DFT results

* Pb2SnHgS4 (P2/m, #10), on the lattice of Pb2SnHgSe4: HSE density of electronic states g(E) within roughly 0.2 eV on either side of the Fermi level 0.028 states/eV per atom
* Sr2HfIrO6 (C2/m, #12), at 10 GPa: GGA-PBEsol density of electronic states g(E) within roughly 0.2 eV on either side of the Fermi level 0.497 states/eV per atom, spin polarization near the Fermi level -21.44 %, maximum site-projected spin moment 0.362 μ_B
* AgInSeS (R3m, #160): GGA-PBEsol density of electronic states g(E) within roughly 0.2 eV on either side of the Fermi level 0.326 states/eV per atom, average Fermi velocity 3.930 10⁵ m/s
* Cu3Ag (I4/mmm, #139): PBEsol+SOC density of electronic states g(E) within roughly 0.2 eV on either side of the Fermi level 0.292 states/eV per atom, average Fermi velocity 10.75 10⁵ m/s
* CoRu2Cu (P4/mmm): r2SCAN+rVV10 density of electronic states g(E) within roughly 0.2 eV on either side of the Fermi level 1.182 states/eV per atom, average Fermi velocity 3.318 10⁵ m/s, spin polarization near the Fermi level 14.57 %, maximum site-projected spin moment 1.424 μ_B
* V7Rh (I4/mmm), -3% biaxial strain in the (001) plane: WC (remark: doubtful: the average over energy may be far from the value at the Fermi level itself, and can even change the other way) density of electronic states g(E) within roughly 0.2 eV on either side of the Fermi level 0.853 states/eV per atom
* SrMgAl4 (F-43m, #216): OFR2 density of electronic states g(E) within roughly 0.2 eV on either side of the Fermi level 0.460 states/eV per atom
* PdS2 (Pnnm, #58), +3.6% biaxial strain in the (100) plane: r²SCAN density of electronic states g(E) within roughly 0.2 eV on either side of the Fermi level 0.550 states/eV per atom, ⟨σ∥⟩ (tension positive) 4.205 GPa
* Pd7Sn3 (C2/m, #12): optB86b-vdW density of electronic states g(E) within roughly 0.2 eV on either side of the Fermi level 0.406 states/eV per atom
* YNi4Cd (F-43m, #216), +1% biaxial strain in the (001) plane: LDA density of electronic states g(E) within roughly 0.2 eV on either side of the Fermi level 0.794 states/eV per atom
* Nb2CoIr (Pmn21), -4.5% biaxial strain in the (010) plane: GGA-PBEsol density of electronic states g(E) within roughly 0.2 eV on either side of the Fermi level 0.726 states/eV per atom, strain energy 13.88 meV/atom, ⟨σ∥⟩ (tension positive) -2.093 GPa
* Mn2B (I4/mcm, #140): LDA density of electronic states g(E) within roughly 0.2 eV on either side of the Fermi level 0.820 states/eV per atom